Calculated properties

At the DFT (r2SCAN) level, Ga on Al's site next to Si on Al's site in wurtzite AlN (space group P63mc) (charge -1, atom: N with 1 Si at 1.68 Å, 2 Al at 1.88 Å and 1 Ga at 2.18 Å, 1.7 Å from the defect) shows a N Bader charge q (ground state) of -2.31 e and a shift in the QTAIM atomic charge of N from its value in the defect-free crystal of 0.10 e. At the binary-encounter-Bethe (BEB) theory on Hartree-Fock orbitals with an ωB97M-V threshold level, gaseous As(SMe)3 (name: tris(methanethiolato)arsine) (remark: not checked against measurements) shows an electron energy at the ionization cross section maximum of 64 eV. According to DFT (PBEsol), monolayer PbGeTe2 in the SnS structure, Ge and Te on top, Pb and Te at the bottom (coherent switching, fixed cell) (remark: not checked against measurements) has a FE switching barrier height of 29.79 meV per 4-atom cell. At the LAK ΔSCF on r²SCAN geometries level, an In atom (neighbours O at 2.05, 2.11, 2.15 and 2.18 Å; H at 1.77 Å; nearest metal Zn at 3.18 Å; 1.77 Å from the defect) at interstitial H (charge -1; as H on metal; nearest metals In at 1.8 Å, In at 2.0 Å, Zn at 2.5 Å, Zn at 2.7 Å and In at 2.9 Å) in In-Ga-Zn oxide (amorphous, 5:1:3 metal atomic ratio) (remark: not checked against measurements; a learned potential made the glass; usually not the lowest form at this charge; without the cell's charged background, about 0.2 eV higher per unit of positive charge) shows an In 3d core-level shift (CLS) from the mean In binding energy in the pristine film of -0.54 eV.